According to r²SCAN+rVV10//rev-vdW-DF2, the reaction SiF* + H* → HF* + Si* on Si/Ti-terminated Ti5Si3(0001) (remark: not checked against measurements; run without spin, with rev-vdW-DF2's change with spin added; the program warned about an electronic state) has a ΔE$_{rxn}$ (species adsorbed separately) of 2.27 eV.
At the r²SCAN+rVV10 level, a free-standing (110) slab of tetragonal (P42/nmc) Hf$_{0.5}$Zr$_{0.5}$O$_{2}$ with 6 cation layers (indexed on a 3.6 × 3.6 × 5.2 Å cell, Hf and Zr in alternate planes, at +1.5% biaxial strain, bare, held to its symmetry) (remark: not checked against measurements) shows an E$_{rel}$ of the parent bulk at equal strain (ref. unstrained bulk m-phase, P21/c) of 114.6 meV per cation.
At the B2GP-PLYP-D3(BJ)//ωB97X-D3(BJ) level, CH$_{2}$⁻ formation from CF$_{3}$CH$_{2}$ by gas-phase DEA with loss of neutral CF$_{3}$ (parent molecule: 2,2,2-trifluoroethyl radical) (remark: not checked against measurements) shows an E$_{th}$ (thermochemical, 0 K) of 3.96 eV.
At the DFT (PBEsol) level, $\mathrm{V_{Si}}$ in tetragonal LaSi$_{2}$ [I4$_{1}$/amd, #141] (remark: the same calculation in r2SCAN missed its lab check on diffusion in compounds) shows a migration barrier perpendicular to the c axis of 0.31 eV, a Q⊥c (formation plus migration), stoichiometric crystal at 300 °C of 1.34 eV, a migration energy E$_{m}$ (∥ c) of 0.35 eV and an E$_{a}$ of diffusion along [001], formation energy included, stoichiometric material at 300 °C of 1.38 eV.
According to transition-state theory on optB88-vdW//r²SCAN+rVV10, the reaction [C4H10O3P]* + Mo(cht)(CO)3 → [C4H10O3P]Mo(cht)(CO)2* + CO (Mo(cht)(CO)3 = tricarbonyl(cycloheptatriene)molybdenum) at a full inhibitor layer of butylphosphonic acid (bound by BuPO3H2 → PC4H10O3* + ½ H2; 5.6 per nm²) on bare TiN(100) surface (1.78 nm² supercell, gas pressure 10 Pa) (remark: not checked against measurements; a structure isn't fully relaxed; from a constrained structure, not a true saddle; the final products' energy is unknown; with estimated vibrations) has a log10(net TOF / s⁻¹) at 150 °C, without competing reactions of -110.7, a log10(net TOF / s⁻¹) at 250 °C, without competing reactions of -90.2 and a log10(net TOF / s⁻¹) at 350 °C, without competing reactions of -76.2.
At the r²SCAN+rVV10 level, a free-standing (001) film of 6 cation layers cut from polar orthorhombic (Pca21) ZrO2 (polar axis c, with 1 × (NH2⁻ added on the positive face and H⁺ added on the negative face) per 27 Å² cell) (remark: not checked against measurements) shows an avg. NH$_{2}$–cation bond length (CN 2, positive polar face) of 2.36 Å, a mean atoms-in-molecules (AIM) charge of NH$_{2}$ shared by 2 cations on the positively poled face of -0.66 e, a mean cation–O bond length for 2-coordinate O on the positively polarized surface of 1.99 Å, a ⟨q$_{Bader}$⟩ of O_2c at the positive polar surface of -1.29 e, a mean cation–O bond length for 4-coordinate O on the positively polarized surface of 2.20 Å and a ⟨q$_{Bader}$⟩ of O_4c at the positive polar surface of -1.36 e.
At the HSE06 hybrid DFT level, dual cation-doped m-HfO$_{2}$ (P21/c) with La on 3.12% and Al on 3.12% of cation sites and charge-compensating vacancies on 1.56% of O sites (stress-free, Hf$_{30}$LaAlO$_{63}$ SQS supercell, one configuration) (remark: not checked against measurements) shows a shortest cell edge in the pseudocubic setting of 5.130 Å, a pseudocubic lattice parameter b$_{pc}$, with a$_{pc}$ ≤ b$_{pc}$ ≤ c$_{pc}$ of 5.167 Å and a longest pseudocubic axis of 5.313 Å.
According to B3LYP-D4/C-PCM with no outer waters, [MoOCl(OH)$_{3}$(H$_{2}$O)]− in water (spin doublet, distorted octahedral coordination) has a bond length d(Mo-Cl) of 2.460 Å, a Mo–O(oxido) bond length of 1.694 Å, a shortest Mo–OH bond length of 1.959 Å, a d$_{max}$(Mo–OH) of 1.984 Å and a bond length R(Mo–OH₂) of 2.606 Å.
At the DFT-LDA level, wurtzite GaN co-doped with Zn on 4.17% of cation sites and O on 4.17% of anion sites (no applied stress, one SQS realization with cell contents Ga$_{46}$Zn$_{2}$N$_{46}$O$_{2}$, uniformly poled (one domain)) (remark: the same calculation in r2SCAN+rVV10 missed its lab check) shows a d33 of 2.9 pm/V, a d31 of -1.5 pm/V, a d15 of -3.5 pm/V and a thin-film piezoelectric coefficient d33,f along c, substrate-clamped of 2.08 pm/V.
According to r²SCAN on r²SCAN+rVV10 geometries, reacted HI (split into I (with no bond to the surface) and H (on O)) on amorphous Al2O3 with 7.2 OH per nm² (coverage 0.90 per nm²) (remark: one small patch, and a learned potential made the glass; the surface is metastable, as it has a lower form; other products may be lower) has an adsorbate-induced vacuum level shift relative to the adsorbate-free surface of 0.22 eV.
At the r2SCAN meta-GGA level, a Zn atom (bonded to 4 O; 3.55 Å from the defect) at an O vacancy (charge 0; the missing O was bonded to 1 In and 4 Zn; nearest metals Zn at 1.7 Å, Zn at 1.7 Å, In at 2.3 Å, Zn at 2.3 Å and Zn at 2.4 Å) in a-InZnO (In:Zn = 1:5) (remark: such values missed their lab check; a learned potential made the glass; it may ionize in a larger cell) shows a ⁶⁷Zn quadrupole coupling constant (C_Q) of -11.0 MHz and an EFG asymmetry parameter η of 0.82.
According to LC-ωPBE-D3(BJ)/SMD//B3LYP-D4, Si–Si bond scission by HF$_{2}$⁻ in water for the silicon model cluster SiH(SiH$_{3}$)$_{2}$–SiH$_{3}$ (plus 3 explicit H2O, etchant conc. 1 M, proceeding associatively) (remark: this method missed its lab check) has a Gibbs energy change ΔG for forming the prereaction complex from the separated reactants at 25 °C of 31.5 kJ mol⁻¹, a ΔG‡(TS1) relative to separated reactants (Si–F formation + 2 H transfers, 25 °C) of 79.9 kJ mol⁻¹, a free energy ΔG of the reaction intermediate referenced to infinitely separated reactants (adduct, 25 °C) of 77.5 kJ mol⁻¹, a Gibbs free energy of TS2 (Si–Si cleavage and H transfer) relative to the separated reactants at 25 °C of 127.4 kJ mol⁻¹ and a Gibbs energy ΔG of the post-reactive complex relative to the reactants at infinite separation (25 °C) of -31.6 kJ mol⁻¹.
At the rev-vdW-DF2 level, SiHF(ads) on Mo(111) (remark: some starts fell apart, so it may be short-lived) shows a shortest F–Mo bond length between adsorbate and surface of 2.32 Å, a shortest Si–Mo bond length between adsorbate and surface of 2.52 Å, a shortest H–Mo bond length between adsorbate and surface of 1.91 Å, a r(F–Si) within the adsorbate of 1.75 Å and a r(Si–H) within the adsorbate of 1.66 Å.
At the r²SCAN+rVV10 level, AlN(10$\bar{1}$0) from a bare start, with 1.1 N per nm² substituted, each by 3 F (0.93 nm² slab cell) shows a mean Bader charge of added F bonded to 1 Al of -0.89 e and a mean length of the F-Al bonds formed by added F with Al coordination number 1 of 1.660 Å.
According to HSE06-D3(BJ)//r²SCAN+rVV10, the reaction SiH2Cl2(g) → SiHCl2* + H* (dissociative adsorption) at the two atoms of one dimer (bare Ge and bare Ge) on bare Ge(001)-(2×1) surface, biaxial strain +1.5% (in-plane supercell area 2.64 nm²) (remark: not checked against measurements) has a ΔE$_{ads}$ before reaction (negative if bound) of -0.62 eV and an energy change on going from the separated reactants to the product of -1.80 eV.
At the RPBE level, the hcp Ru(0001) / Al-terminated θ-CuAl2(110) junction (layers listed bottom to top, 13:4 commensurate supercell, up to 0.8% strain, close-packed directions misaligned by 14° between successive crystals) (remark: the same calculation in r2SCAN missed its lab check; an idealized interface) shows an interfacial work of adhesion, CuAl$_{2}$ overlayer on Ru of 2.51 J/m^2.
At the r2SCAN meta-GGA level, a Ga atom (bonded to 4 O; 2.84 Å from the defect) at an O vacancy holding one H (charge -1; as H on metal; the missing O was bonded to 3 Ga; nearest metals Ga at 1.1 Å, Ga at 1.6 Å, Ga at 2.5 Å, Ga at 3.1 Å and Ga at 3.4 Å) in Ga$_{2}$O$_{3}$ with an amorphous structure (remark: not checked against measurements; a learned potential made the glass; metals trap two of the electrons, and in HSE06 such forms are almost never as stable as charge +1; without the cell's charged background, about 0.2 eV higher per unit of positive charge; with the core hole its sign may differ) shows an initial-state Ga 1s core-level shift (CLS) from the mean Ga binding energy in the defect-free film of 0.17 eV and an initial-state chemical shift of the Ga 1s XPS binding energy from the same atom's defect-free value of 0.04 eV.
According to rev-vdW-DF2, the H-elimination step SiH$_{2}$N(C(CH$_{3}$)(NCH$_{3}$))(CH$_{3}$)(ad) → SiHN(C(CH$_{3}$)(NCH$_{3}$))(CH$_{3}$)(ad) + H(ad) on Ru(0001) has a Si-H bond length in the transition state (breaking bond) of 2.21 Å, a TS imaginary mode frequency with a frozen slab (absolute value) of 361 cm^-1 and a net Bader charge of the adsorbate at the transition state of -0.12 e.
At the optB88-vdW//rev-vdW-DF2 level, the reaction SiCl2N(C(CH3)(NCH(CH3)2))(CH(CH3)2)* → SiClN(C(CH3)(NCH(CH3)2))(CH(CH3)2)* + Cl* on Si-terminated CoSi2(111) (remark: not checked against measurements) shows a ΔE$_{rxn}$ (species adsorbed separately) of 0.09 eV.
At the r2SCAN meta-GGA level, ZrO$_{2}$ (polar orthorhombic, Pca2_1) co-doped with Gd on 12.5% and Ti on 6.25% of cation sites, with charge-compensating vacancies on 3.12% of the O sublattice (stress-free, single Zr$_{26}$Gd$_{4}$Ti$_{2}$O$_{62}$ special quasirandom structure, collective polarization reversal through the Pbcm intermediate with oxygen crossing the cation planes) (remark: the same calculation in r2SCAN+rVV10 missed its lab check; the polar phase is strongly distorted; real films switch at far lower fields) shows a theoretical intrinsic coercivity from the steepest slope of the polarization-reversal path, forward of 14.7 MV/cm and a backward-switching intrinsic E$_{c}$, from the steepest gradient of the energy–polarization path of 21.6 MV/cm.
At the PBEsol on rescaled r²SCAN geometries (VASP) level, an interstitial hydrogen atom at an extrinsic-type stacking fault lying in the (111) plane of cubic GaAs [F$\bar{4}$3m, #216] (q = +1) (remark: not checked against measurements; uncertain by about 0.005 eV from the potential step across the fault) shows an energy of segregation from the guest's lower-energy side of the polar fault to its preferred site within or next to the fault (negative when bound) of -0.058 eV.
At the PBE0-D3(BJ)//ωB97X-D3(BJ) level, dissociative electron attachment to gas-phase GaCl$_{2}$(NH$_{2}$) yielding Cl⁻ and GaCl(NH$_{2}$) (remark: not checked against measurements) shows an E$_{th}$ (thermochemical, 0 K) of 0.77 eV.
According to rev-vdW-DF2, an adlayer of N(CH3)2 on Si-terminated TiSi(210) (axes b < c < a) (0.97 nm² cell) (remark: not checked against measurements; the surface itself rearranges; a forced packing, past saturation) has a ΔE$_{f}$ per adsorbate at θ = 7.2 nm⁻² (ref. CH$_{4}$(g), NH$_{3}$(g), H$_{2}$(g)) of 2.31 eV.
According to RPBE, $\mathrm{V_{Cu}}$ in orthorhombic Cu$_{3}$Al [Pmmn, #59] (cell chosen so that a < b) (remark: the same calculation in r2SCAN missed its lab check on diffusion in compounds) has a defect formation energy (effective), E$_{f}$^eff, for the on-stoichiometry crystal at 300 °C of 0.88 eV.
At the r²SCAN+rVV10 on r²SCAN geometries level, an excess Be atom in non-crystalline SiO$_{2}$ (charge q = +1, E$_{F}$ − E$_{VBM}$ = E$_{g}$/2, mean of the per-cell minimum-energy sites) (remark: not checked against measurements; a learned potential made the glass; charge or spin leaves the guest in some cells) shows an incorporation energy with respect to bulk Be of 1.20 eV and an E$_{sol}$ (ref. free Be atom) of -2.68 eV.
At the r²SCAN+rVV10//rev-vdW-DF2 level, TaI$_{2}$(ads) on nitrogen-terminated ε-TaN(10$\bar{1}$1) (remark: the same calculation in rev-vdW-DF2 missed its lab check; some starts fell apart, so it may be short-lived) shows a formation energy E$_{f}$ with respect to solid tantalum and gaseous HI and H$_{2}$ of -4.10 eV.
According to r2SCAN meta-GGA, interstitial Zn in wurtzite BeO [P63mc] (remark: the guest may have taken a host atom's site; may be far off, from a poor partition) has a Q$_{Bader}$(Zn), q = +2 of 1.29 e and a Q$_{Bader}$(Zn), q = +1 of 0.97 e.
At the HSE06 on r²SCAN+rVV10 geometries level, antipolar orthorhombic (Pbca) HfO2 with W on 6.25% of the cation sites and compensating vacancies on 3.12% of the cation sites (stress-free, one quasi-random Hf29W2O64 cell) (remark: not checked against measurements) shows a ΔE$_{HOMO}$ relative to the polar Pca2_1 phase, aligned at the anions of -0.17 eV and a CBO with respect to the polar Pca21 phase, aligned at the anions of 0.00 eV.
According to r2SCAN meta-GGA, layered hexagonal (held flat) Al0.67Sc0.33N with Si on 18.8% of the cation sites and compensating vacancies on 6.25% of the cation sites (stress-free, one quasi-random Al20Sc16Si9N48 cell) (remark: not checked against measurements) has an energy relative to the wurtzite-type (B4) structure of 124.4 meV per formula unit.
According to r²SCAN+rVV10//rev-vdW-DF2, the reaction Pt(acac)* → Pt(CH3C(O)CHC(CH2)O)* + H* on Pt(111) (acac: acetylacetonate) (remark: the same calculation in rev-vdW-DF2 missed its lab check) has an E$_{a}$ from the adsorbed reactant of 0.58 eV.
According to r²SCAN-D4//ωB97X-D3(BJ), the gas-phase dissociative electron attachment e⁻ + Mo(NtBu)H → MoH + NtBu⁻ (remark: not checked against measurements) has an E$_{th}$ (thermochemical, 0 K) of 3.65 eV.
According to transition-state theory on r²SCAN+rVV10 (no better than guessing on published processes), the initial uptake of tetraisopropoxohafnium with no inhibitor on clean Cu(111) surface versus an a-SiO$_{2}$ surface with 4.1 OH groups per nm² (p$_{precursor}$ = 10 Pa) (remark: this method missed its lab check on sticking probabilities; first steps on ideal surfaces, not a film's selectivity; one patch of a glass that a learned potential made; the slab has a lower form; this approach missed its lab check on selectivity; uptake on Cu(111) may be too high) has a decadic logarithm of the uptake rate ratio r(Cu(111))/r(SiO$_{2}$) at 150 °C of 0.0, a decadic logarithm of the uptake rate ratio r(Cu(111))/r(SiO$_{2}$) at 250 °C of 0.0 and a decadic logarithm of the uptake rate ratio r(Cu(111))/r(SiO$_{2}$) at 350 °C of -0.1.